Task: estimate the r2SCAN+rVV10 result for the etch step (*Ge)2(*GeI)GeI + HCl(g) → (*Ge)2GeICl + *GeHI (HCl breaking the Ge-Ge dimer bond) on iodine-passivated Ge(100)-2×1 surface with one iodine atom on each dimer atom (supercell cross-section 1.28 nm²).
Answer: length of the newly formed Ge–Cl bond in the product 2.21 Å and length of the newly formed Ge–H bond in the product 1.58 Å